Calculated properties

With r²SCAN molecular dynamics, we obtain for the recoil ejection of Si2HCl3 from the surface of bare p(2×2) buckled-dimer (100) surface of silicon modified by adding 6.8 HCl per square nanometer (kick along the outward normal to the group Si2HCl3 as a whole, which has 2 Si-Si bonds to the surface and whose Si lies 3.16 Å below the highest atom, 1.18 nm² cell at 0 K, one trajectory after a recoil of 23.22 eV) a kinetic energy of the Si2HCl3 along the normal (at 9.87 fs) of 22.37 eV, a kinetic energy of the Si2HCl3 along the normal (at 20.24 fs) of 20.62 eV, a kinetic energy of the Si2HCl3 along the normal (at 30.69 fs) of 18.83 eV, a kinetic energy of the Si2HCl3 along the normal (at 41.23 fs) of 17.32 eV, a kinetic energy of the Si2HCl3 along the normal (at 51.91 fs) of 16.39 eV and a kinetic energy of the Si2HCl3 along the normal (at 64.59 fs) of 15.81 eV.